AuAl2 (Fm-3m), Bi migration by the vacancy mechanism, on Al's site, paired with a vacancy of Al, rich limits set by the pure elements or spontaneous vacancies, ignoring other compounds / r²SCAN (remark: this method missed its lab check; an upper bound; diffusion in real samples may be far faster) / Q with thermal equilibrium vacancies (Au-rich limit) 1.70 eV / Q with thermal equilibrium vacancies (Al-rich limit) 2.42 eV
C1 Mo1 (P-6m2), Ga diffusion via vacancies, Mo sublattice, paired with V_Mo, rich limits at the elemental references or the onset of spontaneous vacancy formation, other compounds not considered / PBEsol on r2SCAN geometries (remark: the same calculation in r2SCAN missed its lab check; diffusion in real samples may be far faster) / Q with thermal equilibrium vacancies (Mo-rich limit) 8.70 eV / Q with thermal equilibrium vacancies (C-rich limit) 8.25 eV